## Al2 As1 Ga1 P2 (space group I-4m2, tetragonal), +4.5% biaxial strain in the (001) plane
LDA results
calculated minimum direct band gap: 0.904 eV

## Al2 Bi1 Na1 O6 (space group R3, rhombohedral)
WC results
m$_e$*: 0.35 m₀

## ilmenite-type ZnTiO3 (space group R-3), +2.4% biaxial strain in the (0001) plane
SG4 results
remark: without LO-TO splitting
maximum zone-center phonon frequency (no LO-TO splitting): 657 cm-1

## In1 Mg1 Pt2 (space group P4/mmm, tetragonal)
r2SCAN results
DOS within ~0.2 eV of E$_F$: 0.254 states/eV per atom
elastic stiffness constant C$_{11}$: 157.7 GPa
elastic stiffness constant C$_{12}$: 161.1 GPa
elastic stiffness constant C$_{13}$: 109.4 GPa
elastic stiffness constant C$_{33}$: 260.8 GPa
elastic stiffness constant C$_{44}$: 68.62 GPa

## ordered In$_{0.8}$Ga$_{0.2}$P$_{0.8}$As$_{0.2}$ (space group Imm2, orthorhombic), on the lattice of In4GaP4Sb
HSE06 results
calculated minimum direct band gap: 0.942 eV

## HfZr2SiO8 (space group I-42m), at 5 GPa
rVV10 results
calculated band gap E$_g$: 4.11 eV

## Si2 Ti1 V1 (space group Pmn2$_1$, orthorhombic)
PBEsol results
DOS within ~0.2 eV of E$_F$: 0.649 states/eV per atom
polycrystalline shear modulus in the Voigt-Reuss-Hill approximation: 105.8 GPa
VRH-averaged elastic modulus E: 263.4 GPa
Poisson's ratio (Voigt–Reuss–Hill average): 0.244
speed of sound (longitudinal, polycrystalline): 8.148 km s⁻¹
transverse sound velocity v$_t$ of the polycrystalline aggregate: 4.739 km s⁻¹

## Al7As5Sb2 (space group R3m)
vdW-DF3-opt2 results
remark: doubtful: it includes the strain energy of another functional's geometry
formation energy: -0.38 eV per atom

## VNi6In (space group P4/mmm)
PET-OMat-S (machine-learned potential) results
remark: without LO-TO splitting
maximum zone-center phonon frequency (no LO-TO splitting): 287 cm-1

## ordered SrSe$_{0.5}$Te$_{0.5}$ (space group R-3m, rhombohedral)
LDA results
calculated band gap E$_g$: 1.44 eV

## AuZn2AlTe4 (space group I-42m)
r2SCAN results
density: 6.132 g/cm3
average distance from each atom to its closest neighbor: 2.652 angstrom
lattice parameter a: 6.188 angstrom
cell parameter along the c axis: 12.23 angstrom
average nearest-neighbor distance at the 4-coordinate Au site: 2.735 angstrom

## Hf2 N1 Zn1 (space group R-3m, rhombohedral), +2.4% biaxial strain in the (0001) plane
PET-OMat-S (machine-learned potential) results
remark: without LO-TO splitting
maximum zone-center phonon frequency (no LO-TO splitting): 492 cm-1

## Ba1 Ni2 Si2 Y1 (space group P4mm, tetragonal)
HSE06 results
remark: doubtful: it relaxed to a cell whose proportions differ from the given one's by over 8%
lowest ω$_{opt}$(Γ) (< 0 if imaginary): 82.40 cm-1

## ordered Na$_{0.5}$Li$_{0.5}$CuS (space group Imm2, orthorhombic)
PBEsol results
formation energy: -0.69 eV per atom

## Si1 Ti2 (space group P4/nmm, tetragonal)
PBEsol results
resistivity ρ at 300 K: 43.5 μΩ·cm

## Ag1 Pd3 (space group Pm-3m, cubic)
RPA@r2SCAN results
formation energy: -0.02 eV per atom